Q: What does PBEsol give for the (001) surface of Cs3AuGe4 (space group Pmmn) (12.2 Å film)?
A: The calculated E$_{g}$ is 0.59 eV.